Crystal	Symmetry	Method	Calculated least direct gap [eV]
In4La4O11	P1	hybrid DFT (HSE06)	2.23
ordered ZnTe0.2Se0.8	I-4	hybrid DFT (HSE06)	2.38